Zn₂PdTi (F4̄3m), substitutional Cu on the Pd site (Cu_Pd), 1 in every 8 substituted | HSE06 | density of states within about 0.4 eV of the Fermi level 0.327 states/eV per atom
Pt₃SeS₅ (Cm) | r2SCAN+D3(BJ) | formation energy -0.5 eV per atom
Ni₂RuW (I4̄m2), (100) face, film 5.5 angstroms in thickness | r²SCAN | density of states within about 0.2 eV of the Fermi level 1.179 states/eV per atom
PbPdTi (F4̄3m), substitutional Sb on the Pb site (Sb_Pb), 1 in every 8 substituted | PET-OMat-S (machine-learned potential) | substitution energy -0.9 eV